Simulation summary

[r2SCAN] CaScCCl (P6₃mc, hexagonal): density = 2.80 g/cm³, cohesive energy = 4.90 eV/atom
[r2SCAN] Ag₂ScRuO₅ (P1̄, triclinic): density = 6.26 g/cm³, energy above competing phases = 60 meV/atom, cohesive energy = 4.86 eV/atom
[r2SCAN] FeCuGe (Pbcm, orthorhombic): density = 8.18 g/cm³, energy above competing phases = 149 meV/atom, cohesive energy = 4.03 eV/atom, states at Fermi level = 0.33 per eV per atom
[r2SCAN] BaHgGe₂O₆ (P1̄, triclinic), spin-unpolarized: density = 6.30 g/cm³, cohesive energy = 4.58 eV/atom
[r²SCAN+rVV10] Mg₅CrAs₄ (P3m1, trigonal): density = 3.89 g/cm³, energy above competing phases = 65 meV/atom, cohesive energy = 3.15 eV/atom, states at Fermi level = 0.14 per eV per atom
[r2SCAN] MnFe (R3̄m, rhombohedral): density = 6.97 g/cm³, energy above competing phases = 141 meV/atom, cohesive energy = 3.81 eV/atom, states at Fermi level = 0.64 per eV per atom
[r²SCAN+U+rVV10] CoInF₇ (Imm2, orthorhombic): density = 3.43 g/cm³, energy above competing phases = 42 meV/atom
[r2SCAN] TiMo3C4 (R-3m): density = 7.77 g/cm³, energy above competing phases = 59 meV/atom, cohesive energy = 6.85 eV/atom, states at Fermi level = 0.23 per eV per atom
[r2SCAN] Pt₃C (P2₁/m, monoclinic): density = 17.87 g/cm³, energy above competing phases = 69 meV/atom, cohesive energy = 6.09 eV/atom, states at Fermi level = 1.28 per eV per atom
[r2SCAN] NiPd₂Cu₂Au (P4/mmm, tetragonal): density = 12.15 g/cm³, cohesive energy = 4.06 eV/atom, states at Fermi level = 0.573 per eV per atom
[r2SCAN] PmScSiO5 (C2/c): density = 4.78 g/cm³, energy above competing phases = 14 meV/atom
[r2SCAN] Sc4Si (P-1): density = 3.12 g/cm³, energy above competing phases = 49 meV/atom, cohesive energy = 4.54 eV/atom, states at Fermi level = 0.75 per eV per atom